Calculated properties

Within HSE06 on r2SCAN geometries, N-doped Si$_{3}$Ge (P-4m2, 6.25% of Ge sites substituted, 7.5×10²⁰ cm⁻³) (ordered alloy, periodic array of neutral dopants, at the undoped r2SCAN lattice, site symmetry m, no spin-orbit coupling) (remark: not checked against measurements; another form is close in energy, and other methods may prefer it) is found to have an energy of the conduction valley at 0.33 of the way from Γ to Z relative to the band edge (undoped host) of 0.179 eV and a change on doping in the energy of the conduction valley at 0.33 of the way from Γ to Z relative to the band edge of -0.037 eV.